Simulation summary

Calculations on substitutional Ti on the Co site at the Σ3 (112)[1$\bar{1}$0] symmetric tilt grain boundary in CoSi$_{2}$ (fluorite structure) (energetically preferred site, 1.04 nm² of boundary area per solute atom) with r²SCAN yield a solute-to-nearest-Si distance for the Ti solute of 2.43 angstrom, a solute-to-nearest-Co distance for the Ti solute of 2.62 angstrom, a q$_{Bader}$ of the Ti solute of 1.28 e and a Voronoi atomic volume of segregated Ti of 14.5 Å^3.